Within PBE+D3(BJ), 1T-platinum ditelluride (remark: doubtful) is found to have an avg. Fermi velocity vF of 5.708 10⁵ m/s.